First-principles data

At the DFT (r2SCAN) level, Ta_Nb in trigonal Zr₂NbC₂N in P-3m1, #164 (1 out of 4) shows a cell length a of 3.254 Å, a lattice constant c of 7.914 Å, an average bond length at the dopant site (6 nearest neighbors) of 2.261 Å and a change in cell volume per atom of -0.163 %.

At the DFT (r2SCAN) level, cubic Ba₆N₂BiAs in Fm-3m, #225 shows a calculated energy band gap of 0.18 eV.

At the DFT (PBEsol) level, the wurtzite GaP(10-10) surface (t_film = 9.9 Å) (remark: doubtful: it includes the strain energy of another functional's geometry) shows a surface energy per unit area of 0.78 J/m2. In experiments on GaP (F-43m), the surface energy is 2 J/m² (single crystal, (111) face, indentation bend fracture).

According to DFT (PBE), orthorhombic molybdenum tungsten oxide MoW₂O₉ in Cmmm, #65 has a ΔE_f of -2.06 eV atom⁻¹.

At the DFT (PBEsol) level, CdZnTe2 in P3m1 shows a V/N of 30.7 Å³/atom.

According to DFT (r2SCAN), the epsilon-Cu₃Sn(100) surface in Pmmn, #59 (t_film = 6.4 Å) has a work function Φ of 4.65 eV.

At the AM05 level, tetragonal In₄GaPAs₄ in I-4m2, #119 (remark: doubtful) shows an elastic stiffness constant C44 of 38.45 GPa, a ν_H of 0.285, a theoretical Vickers hardness (H_v, empirical model) of 4.416 GPa, a longitudinal sound velocity v_l (polycrystalline) of 4.297 km/s, a shear sound speed (polycrystalline) of 2.358 km/s and a Debye temperature from elastic constants of 260.4 K.

At the PBE+D3 level, the rhombohedral CsBrF₆(11-20) surface in R-3, #148 (t_film = 8.0 Å) shows an ionization potential of 8.35 eV.

At the DFT (PBE) level, hexagonal Nb₃C₂N in P6₃22, #182 shows a ΔE_f of -0.73 eV atom⁻¹.

According to DFT (PBEsol), tetragonal vanadium niobium oxide VNbO₄ in I4₁md, #109 has an electronic DOS in a window of about ±0.4 eV centered on the Fermi energy of 0.407 states/eV per atom, a degree of spin polarisation around E_F of 76.15 % and a maximum site-projected spin moment of 1.285 μB.

At the DFT (PBEsol) level, the (11-20) surface of layered LiCoO2 in R-3m (4.2 Å film) shows a work function Φ of 4.41 eV. Experiment gives LiCoO2 (R-3m) a work function of 4.36 eV (p-type).

At the DFT (PBEsol) level, a freestanding sheet of NbW₃Te₄Se₄ shows an electronic DOS in a window of about ±0.4 eV centered on the Fermi energy of 0.511 states/eV per atom.

At the revPBE level, a freestanding sheet of monoclinic niobium molybdenum sulfide NbMoS₄ in Cm, #8 (1-layer slab) shows a calculated energy band gap of 0.00 eV.

At the DFT (LDA) level, the rhombohedral ordered GeS₀.₅Te₀.₅(11-20) surface in R3m, #160 (t_film = 10.0 Å) shows a surface energy per unit area of 0.50 J/m2.

According to hybrid DFT (HSE06), cubic SrTiO₃ in Pm-3m, #221 has a calculated energy band gap of 3.25 eV. Experimentally, it has a band gap of 3.2 eV (cubic perovskite).

At the HSE06@PBE level, 2H-SiC in P6₃mc, #186 shows a calculated energy band gap of 3.17 eV. In the lab, it shows a band gap of 3.33 eV (2H, indirect, exciton gap).